- H-precovered 4H-SiC(0001) surface with bilayer steps, bare only where the reaction needs open sites, reaction SiH4(g) → SiH3* + H* (dissociative adsorption; SiH3 goes to the C atom and H to the Si atom) at an atom of a step's edge and the lower terrace's nearest (bare C and bare Si), surface cell area 2.62 nm²: rev-vdW-DF2//r2SCAN+rVV10 (remark: r2SCAN+rVV10 missed its lab check on barriers) activation barrier relative to the adsorbed state 0.12 eV, apparent activation energy (TS relative to the separated reactants) -0.11 eV, reverse barrier height E_b,rev 3.13 eV, overall activation energy, largest rise from any state to a later one 0.12 eV
- clean Ir(111), reaction Ru(EtCp)2 → C14H17Ru* + H* (dissociative adsorption), surface cell area 1.02 nm²: rev-vdW-DF2//r2SCAN+rVV10 (remark: r2SCAN+rVV10 missed its lab check on barriers; a lower path may exist; other bonds change too) activation energy from the start of the reaction path 0.80 eV, apparent activation energy (TS relative to the separated reactants) -0.17 eV, reverse barrier height E_b,rev 0.61 eV, overall activation energy, largest rise from any state to a later one 0.80 eV
- amorphous SiO2 film surface with an areal OH density of 4.1/nm², reaction PhPO3H2 → C6H6O3P* + H* (by O-H scission, opening one of the surface's Si-O bonds; PhPO3H2 = phenylphosphonic acid), 1.45 nm² surface unit cell: HSE06-D3(BJ)//r2SCAN+rVV10 (remark: r2SCAN+rVV10 missed its lab check on barriers; one patch of a glass that a learned potential made; the slab has a lower form) activation energy from the adsorbed state 1.41 eV, apparent barrier (transition state vs. separated reactants) -0.43 eV
- adsorbate-free m-ZrO2(-111), etch step *ZrBr + HBr(g) → *ZrBr-Br + H (on 1 O) (HBr splitting its H-Br bond; once the site has reacted with 1 HBr), surface unit cell of 1.33 nm²: HSE06-D3(BJ)//r2SCAN+rVV10 (remark: not checked against measurements; a barrierless path may exist; a higher saddle may lie on the way; the saddle covers only a later part of the step) E_act relative to an intermediate state 0.35 eV, energy of the transition state relative to the isolated reactants -0.52 eV